Ca$_2$AuPd (space group P4/mmm)
functional: DFT-PBEsol
mean density of states in a window of roughly ±0.2 eV centred on E$_F$: 0.450 states/eV per atom
Fermi velocity averaged over the Fermi surface: 6.688 10⁵ m/s
Voigt–Reuss–Hill shear modulus: 26.59 GPa
Young's modulus (Voigt–Reuss–Hill average): 69.53 GPa
elastic modulus C$_{11}$: 97.13 GPa
elastic modulus C$_{12}$: 36.05 GPa